Computed values

Compound; Symmetry; Case; Theory; Surface energy per unit area [J/m²]
Zr₂Ti₃Ge₄; P2₁/c, No. 14; (110) surface plane; r2SCAN; 1.96